[PBE] HgInGaSe₄ (space group #5) (remark: doubtful: it includes the strain energy of another functional's geometry): ΔE_mix vs. I4̄ HgIn₂Se₄ and I4̄ HgGa₂Se₄ = -2.778 meV atom⁻¹